MoBO4 (space group I4_1/amd) by r2SCAN+U => formation energy per atom -2.2 eV atom⁻¹
Ba4ZrRu3O12 (space group R-3m) by DFT (r2SCAN) => formation energy per atom -2.4 eV atom⁻¹
Ti4NbMoAl2 (space group I4/mmm) by DFT (r2SCAN) => formation energy per atom -0.3 eV atom⁻¹
Cs2LiAcBr6 (space group Fm-3m) by r2SCAN+rVV10 => formation energy per atom -2.1 eV atom⁻¹
ordered Ba0.5Sr0.5MnP2 (space group Amm2) by DFT (r2SCAN) => formation energy per atom -1.0 eV atom⁻¹
Rb2ZrBr6 (space group I4/m) by r2SCAN+rVV10 => formation energy per atom -1.9 eV atom⁻¹
Tl2AgCuF6 (space group Fm-3m) by DFT (r2SCAN) => formation energy per atom -1.8 eV atom⁻¹
Nd2O2Se (space group P-3m1) by DFT (r2SCAN) => formation energy per atom -3.3 eV atom⁻¹
Fe3Rh2 (space group R-3m) by DFT (r2SCAN) => formation energy per atom -0.2 eV atom⁻¹
WMn4SiB2 (space group I4/mcm) by DFT (r2SCAN) => formation energy per atom -0.3 eV atom⁻¹
MgMnAlH6 (space group F-43m) by DFT (r2SCAN) => formation energy per atom -0.2 eV atom⁻¹
ZrHgGa (space group Cmmm) by DFT (r2SCAN) => formation energy per atom -0.4 eV atom⁻¹
EuIrSn2 (space group Cmcm) by DFT (r2SCAN) => formation energy per atom -0.7 eV atom⁻¹
YBe2Si2 (space group C2/m), NSP calculation by DFT (r2SCAN) => formation energy per atom -0.3 eV atom⁻¹
Li2IBr (space group P3m1) by hybrid DFT (HSE06) => formation energy per atom -1.5 eV atom⁻¹
RbAgZrTe3 (space group P2_1/m) by r2SCAN+rVV10 => formation energy per atom -1.0 eV atom⁻¹
PdCuBe2 (space group P4/mmm), no spin by DFT (r2SCAN) => formation energy per atom -0.3 eV atom⁻¹
K3Ru4P5 (space group Cmcm) by r2SCAN+rVV10 => formation energy per atom -0.6 eV atom⁻¹
LiBeH3 (space group Pnma) by DFT (PBE) => formation energy per atom -0.1 eV atom⁻¹
PbCoTc2O6 (space group R3) by r2SCAN+U => formation energy per atom -1.5 eV atom⁻¹
Ni2BeSi (space group Fm-3m) by DFT (PBE) => formation energy per atom -0.5 eV atom⁻¹
Na2TiO3 (space group Cmcm) by DFT (r2SCAN) => formation energy per atom -2.6 eV atom⁻¹ [measured: Na2TiO3 (phase not stated): formation enthalpy = -1551.6 kJ/mol (298.15 K)]
Na3AgFe2O6 (space group P-3m1) by r2SCAN+U => formation energy per atom -1.4 eV atom⁻¹
Li3Mn2(PO4)3 (space group P2_1/c) by r2SCAN+U => formation energy per atom -2.5 eV atom⁻¹